DFT results

Task: estimate the HSE12s result for a Sc atom occupying a Mn lattice site in orthorhombic manganese monoboride (Cmcm, orthorhombic) (1 out of 12) (remark: doubtful: it relaxed to a cell whose proportions differ from the given one's by over 8%).
Answer: density of states N(E) averaged over approximately E_F ± 0.4 eV 0.218 states/eV per atom, electron spin polarization in an energy window around E_F -8.80 %, net magnetic moment of the simulation cell (spin only) 44.62 μ_B and highest spin magnetic moment among all atomic sites 4.193 μ_B